Compound	Theory	Remark	EWF [eV]
film of largely disordered Pb3Zr on HfO2, interfacial oxygen 7 nm⁻²	r²SCAN	a learned potential made the glass; this method failed its lab check	4.468
film of largely disordered Hf3Ru on HfO2, interfacial oxygen 4.5 nm⁻²	r²SCAN	a learned potential made the glass; this method failed its lab check	3.446
film of Pt3Mo on HfO2	r²SCAN	a learned potential made the glass; this method failed a lab check: effective work function on HfO₂	4.717
film of largely disordered TcY on ZrO2, interfacial oxygen 2 nm⁻²	r²SCAN	a learned potential made the glass; this method failed its lab check	3.434
film of crystalline WZrC2 on ZrO2	r²SCAN	a learned potential made the glass; this method failed its lab check	3.874
film of crystalline Al3Mo on HfSiO4	r²SCAN	a learned potential made the glass; this method failed its lab check	4.116
film of largely disordered Sc3Cd on HfO2	r²SCAN	a learned potential made the glass; this method failed its lab check	3.320
Tc3Co on amorphous HfO2	r²SCAN	a learned potential made the glass; this method failed a lab check: effective work function on HfO₂	4.153